Simulation summary

Cr₂Ga₄Sc (I4/mmm) by DFT-PBEsol => net magnetic moment 0.1 μB per atom
In₄MgNi₂ (R-3m) by DFT (r2SCAN) => density of states within about 0.4 eV of the Fermi level 0.464 states/eV per atom
CaNbO₆Sr₂ (P2₁/c) by HSE03 => density of states within about 0.4 eV of the Fermi level 0.751 states/eV per atom
AlIrMn₂ (F-43m), neutral Mn antisite on the Ir site (Mn_Ir), supercell of 32 atoms by SCAN+rVV10 => density of states within about 0.4 eV of the Fermi level 0.456 states/eV per atom, spin polarisation near the Fermi level -13.44 %, net spin moment of the cell 65.37 μB, largest spin moment on one atom 3.886 μB